crystal, space group, case, functional, average DOS within approximately ±0.4 eV of the Fermi level [states/eV per atom]
L12 TiAl₃, Pm3̄m, "indium on the aluminum site (InAl), 1 in 24", TM, 0.555